First-principles data

- non-crystalline In–Ga–Zn oxide with [In]:[Ga]:[Zn] = 3:2:1, O atom (bonded to 2 In, 1 Ga and 1 Zn at 1.89 to 2.21 Å), defect-free quenched configuration #7: r2SCAN (remark: such values missed their lab check; a learned potential made the glass) ¹⁷O QCC (C_Q) -1.97 MHz, quadrupolar asymmetry 0.64
- amorphous SiO2 with an OH coverage of 4.1 nm⁻², etch step (*O)3SiF + HF(g) + NH3(g) → (*O)2SiF2 + *OH + NH3(g) (HF breaking the Si-O back bond, with NH3 as the proton's relay), initial Si site coordination: 1 F at 1.59 Å + 3 O at 1.60/1.63/1.63 Å, A_cell = 1.45 nm²: RPBE//r²SCAN+rVV10 (remark: not checked against measurements; a proton is already shared or passed in the adsorbed state; one patch of a glass that a learned potential made; one site of one small amorphous model; the reference surface relaxed to a lower form; the surface is metastable, as it has a lower form) total adsorption energy of both molecules before reaction, negative if bound -1.05 eV
- slab model of the monoclinic Hf0.5Zr0.5O2 (010) surface (P21/c, free-standing, 6 cation layers), alternately stacked Hf and Zr planes, 2 F replacing one O at a coverage of 2 substitution(s) per 27 Å² cell on each face: HSE06 on r²SCAN+rVV10 geometries (remark: not checked against measurements; the k-mesh can miss a band edge) ionization potential (IP) at the face with the higher vacuum level 9.96 eV, E_vac − E_VBM at the surface with the lower E_vac 9.05 eV, EA (higher-vacuum-level surface) 4.44 eV, E_EA on the low-vacuum-level side of the slab 3.53 eV
- CdTe:P (F-43m, N_P = 9.0×10²⁰ cm⁻³, 6.25% of Te sites), ordered neutral dopants, r2SCAN+rVV10 lattice parameters of the pristine host, spin-orbit coupling neglected: r2SCAN (remark: not checked against measurements) calculated band gap E_g of the undoped host 1.208 eV